DFT results

PET-OMAD-S (machine-learned potential) gives Si5 Sn1 [No. 156] (remark: without LO-TO splitting) a highest zone-center phonon of 474 cm-1.
SCAN predicts that Al1 Au1 S2 [No. 166] (remark: doubtful: it includes the strain energy of another functional's geometry) has a formation energy of -0.89 eV/atom.
HSE12s gives TaAs [I41md] a volume of 17.1 Å³/atom.
GAM gives As2 In6 P3 Sb1 [No. 12] a formation energy of 0.32 eV/atom.